Computed values

1. a single Ru adatom on Co(0001) with a quarter monolayer of S: r2SCAN+rVV10 (remark: not checked against measurements; the added element's arrangement is assumed) surface migration energy by the hopping mechanism, easiest direction 0.703 eV
2. a single Ru adatom on Ru(0001) with a quarter monolayer of O: r2SCAN+rVV10 (remark: not checked against measurements; the adatom is metastable, as it's lower once it enters or rearranges the surface; the slab's magnetism may be an artefact; the added element's arrangement is assumed) surface migration energy by the hopping mechanism, easiest direction 0.556 eV
3. single Cu adatom on one layer of pseudomorphic Ag on W(110): RPBE (remark: not checked against measurements; the clean slab's structure differs between functionals; the added element's arrangement is assumed) surface migration energy by the hopping mechanism, easiest direction 0.250 eV, exchange diffusion barrier with a surface atom 0.510 eV
4. a single Al adatom on Au(111): PBEsol (remark: the same calculation in r2SCAN+rVV10 missed its lab check on barriers) surface migration energy by the hopping mechanism, easiest direction 0.092 eV, exchange diffusion barrier with a surface atom 0.322 eV